Task: estimate the r2SCAN+rVV10//rev-vdW-DF2 result for the Ru(10$\bar{1}$5) surface with a cyclopentadienyl adlayer (supercell area of 1.35 nm²) (remark: not checked against measurements).
Answer: mean formation energy per adsorbate (0.7 per nm², against CH4(g) and H2(g)) 3.78 eV, mean formation energy per adsorbate (1.5 per nm², against CH4(g) and H2(g)) 3.89 eV, mean formation energy per adsorbate (2.2 per nm², against CH4(g) and H2(g)) 3.94 eV, mean formation energy per adsorbate (3.0 per nm², against CH4(g) and H2(g)) 4.02 eV and mean formation energy per adsorbate (4.4 per nm², against CH4(g) and H2(g)) 5.02 eV

Q: What does optB88-vdW//rev-vdW-DF2 give for an overlayer of SiF on Si-terminated C54-phase TiSi$_{2}$(111) (supercell area of 1.36 nm²) (remark: not checked against measurements; the surface itself rearranges)?
A: The mean formation energy per adsorbate (11.7 per nm², against HF(g), SiH4(g) and H2(g)) is -1.21 eV.

Q: What does optB88-vdW//rev-vdW-DF2 give for a layer of F adatoms on Si-terminated RhSi (011) (MnP-type, axes b < a < c) (supercell area of 1.58 nm²) (remark: not checked against measurements; the surface itself rearranges; at best metastable in rev-vdW-DF2; lies above a mixture of thinner and denser layers in rev-vdW-DF2; may be far too high, as forms that rebuild the surface were set aside)?
A: The mean formation energy per adsorbate (13.9 per nm², against F2(g)) is -3.58 eV and the mean formation energy per adsorbate (15.2 per nm², against F2(g)) is -3.50 eV.

Task: estimate the rev-vdW-DF2 result for SiCl on Ni-terminated delta-Ni$_{2}$Si(100), cell setting b < a < c (supercell area of 1.05 nm²) (remark: not checked against measurements).
Answer: mean formation energy per adsorbate (1.0 per nm², against SiH4(g), HCl(g) and H2(g)) -1.75 eV, mean formation energy per adsorbate (5.7 per nm², against SiH4(g), HCl(g) and H2(g)) -1.93 eV, mean formation energy per adsorbate (7.6 per nm², against SiH4(g), HCl(g) and H2(g)) -1.95 eV, mean formation energy per adsorbate (8.6 per nm², against SiH4(g), HCl(g) and H2(g)) -1.79 eV, mean formation energy per adsorbate (9.6 per nm², against SiH4(g), HCl(g) and H2(g)) -1.66 eV and mean formation energy per adsorbate (10.5 per nm², against SiH4(g), HCl(g) and H2(g)) -1.48 eV

Task: estimate the RPBE//rev-vdW-DF2 result for OH adsorbed on Al/Ir-terminated IrAl(110) (supercell area of 1.02 nm²) (remark: not checked against measurements).
Answer: mean formation energy per adsorbate (1.0 per nm², against H2O(g) and H2(g)) -0.07 eV and mean formation energy per adsorbate (3.9 per nm², against H2O(g) and H2(g)) -0.14 eV

Task: estimate the rev-vdW-DF2 result for OH adsorbed on Co/Si-terminated CoSi$_{2}$(110) (supercell area of 1.21 nm²) (remark: not checked against measurements; the surface itself rearranges).
Answer: mean formation energy per adsorbate (9.9 per nm², against H2O(g) and H2(g)) -0.92 eV and mean formation energy per adsorbate (11.5 per nm², against H2O(g) and H2(g)) -0.91 eV

Q: What does r2SCAN+rVV10//rev-vdW-DF2 give for an adlayer of SiH$_{3}$ on the Si-terminated (111) surface of NiSi$_{2}$ (supercell area of 1.15 nm²) (remark: not checked against measurements)?
A: The mean formation energy per adsorbate (7.8 per nm², against SiH4(g) and H2(g)) is -0.42 eV, the mean formation energy per adsorbate (8.7 per nm², against SiH4(g) and H2(g)) is -0.13 eV and the mean formation energy per adsorbate (9.5 per nm², against SiH4(g) and H2(g)) is 0.12 eV.

Q: What does rev-vdW-DF2 give for O adatoms on the Si-terminated (011) surface of IrSi (axes b < a < c) (supercell area of 1.57 nm²) (remark: not checked against measurements; the surface itself rearranges)?
A: The mean formation energy per adsorbate (7.6 per nm², against O2(g)) is -2.54 eV and the mean formation energy per adsorbate (10.2 per nm², against O2(g)) is -2.49 eV.

Q: What does RPBE//rev-vdW-DF2 give for CN adlayer on the Ir(211) surface (supercell area of 1.09 nm²)?
A: The mean formation energy per adsorbate (9.1 per nm², against CH4(g), NH3(g) and H2(g)) is 3.00 eV and the mean formation energy per adsorbate (11.0 per nm², against CH4(g), NH3(g) and H2(g)) is 3.22 eV.

Q: What does r2SCAN+rVV10//rev-vdW-DF2 give for MeC(NMe)2 adsorbed on the Al/Rh-terminated RhAl(110) surface (1.77 nm² cell, Me-amd: N,N'-dimethylacetamidinate) (remark: not checked against measurements; a forced packing, past saturation)?
A: The mean formation energy per adsorbate (4.5 per nm², against CH4(g), NH3(g) and H2(g)) is 4.71 eV.

Q: What does optB88-vdW//rev-vdW-DF2 give for CH$_{3}$C adlayer on the Mo(110) surface (supercell area of 1.12 nm²)?
A: The mean formation energy per adsorbate (0.9 per nm², against CH4(g) and H2(g)) is 0.74 eV, the mean formation energy per adsorbate (1.8 per nm², against CH4(g) and H2(g)) is 0.72 eV, the mean formation energy per adsorbate (3.6 per nm², against CH4(g) and H2(g)) is 0.71 eV, the mean formation energy per adsorbate (5.3 per nm², against CH4(g) and H2(g)) is 0.83 eV, the mean formation energy per adsorbate (7.1 per nm², against CH4(g) and H2(g)) is 0.90 eV and the mean formation energy per adsorbate (8.0 per nm², against CH4(g) and H2(g)) is 1.03 eV.

Task: estimate the r2SCAN+rVV10//rev-vdW-DF2 result for an adlayer of Me-amd on Ni/Si-terminated NiSi(010) (axes b < a < c) (1.73 nm² cell, Me-amd: N,N'-dimethylacetamidinate) (remark: not checked against measurements; a forced packing, past saturation).
Answer: mean formation energy per adsorbate (4.0 per nm², against CH4(g), NH3(g) and H2(g)) 3.64 eV